Calculated properties

Compound; Symmetry; System; Functional; Remark; Result
YPd2Si; P6_3/mmc; Pd_i⁰ defect, relative to the pure elements, supercell of 32 atoms; LDA; doubtful: it includes the strain energy of another functional's geometry; E_f -0.69 eV
Sc2RuSn; P4/mmm; -; HSE06; -; ⟨vF⟩ 6.312 10⁵ m/s
Pt5Al; Cmmm; (0 1 0) slab, thickness t = 5.8 Å; PBEsol; -; average DOS within approximately ±0.2 eV of the Fermi level 0.868 states/eV per atom
CoNi4; I4/m; (1 1 0) slab, thickness t = 3.9 Å; r2SCAN; -; net magnetic moment μ 1.07 Bohr magnetons per atom
BaIrSbO6; P312; (11-20) surface, 8.0 Å film; HSE06; doubtful: the run may have ended in a false, metastable or unconverged electronic or spin state; CBM depth below vacuum 5.57 eV
Hf2ZrCr2N5; R-3m; Hf_Cr⁰ defect, 40-atom supercell; PBEsol+DMFT; -; "long-time d-shell moment in the paramagnet (maximum over sites) 2.669 μ_B; largest instantaneous d-electron local moment 2.957 μ_B"
NaS (disodium disulfide); I4/mmm; -; optB88-vdW; -; computed energy gap 1.31 eV
CrSnO2; P6_3/mmc; -; PBEsol; -; "spin polarization near EF 45.84 %; maximum atom-resolved spin moment 2.550 μ_B"